{"formula": "triclinic Ho2 O14 S2 Te2 Zn1", "sg": "P-1, no. 2", "xc": "r2SCAN meta-GGA", "remark": "without LO-TO splitting", "highest optical phonon frequency at Γ [1/cm]": 1165}
{"formula": "tetragonal Ba2 F6 Zn1", "sg": "I4/mmm, no. 139", "xc": "r2SCAN meta-GGA", "remark": "has imaginary modes; without LO-TO splitting", "highest optical phonon frequency at Γ [1/cm]": 475}
{"formula": "monoclinic C6 Co1 Cs2 K1 N6", "sg": "P21/c, no. 14", "xc": "r2SCAN meta-GGA", "remark": "without LO-TO splitting", "highest optical phonon frequency at Γ [1/cm]": 2208}
{"formula": "tetragonal ordered Mg0.5Zn0.5Mn2S4", "sg": "I-4m2, no. 119", "xc": "r2SCAN meta-GGA", "remark": "without LO-TO splitting", "highest optical phonon frequency at Γ [1/cm]": 375}